Compound, Symmetry, Theory, Result
tetragonal BeZnTe2, P-4m2, "r²SCANh, of the electrons alone, at long wavelengths", birefringence 0.016; refractive index 2.654
orthorhombic La4GeTe3, Cmmm, "the Boltzmann equation for a metal (on r²SCAN's electron-phonon coupling, with PBEsol's spin-orbit correction)", "mean free path of electrons at 300 K in r2SCAN, with any correction for spin-orbit coupling 7.9 nm; phonon-limited resistivity at 300 K in r2SCAN, with any correction for spin-orbit coupling 37.05 μΩ cm; resistivity at 300 K of a square wire 8 nm wide in r2SCAN, with any correction for spin-orbit coupling 58.2 μΩ cm; Drude lifetime of the electrons at 300 K in r2SCAN, with any correction for spin-orbit coupling 14.0 fs; ratio of the highest to the lowest resistivity by direction in r2SCAN, with any correction for spin-orbit coupling 1.06; phonon-limited resistivity at 300 K along the best direction in r2SCAN, with any correction for spin-orbit coupling 35.97 μΩ cm"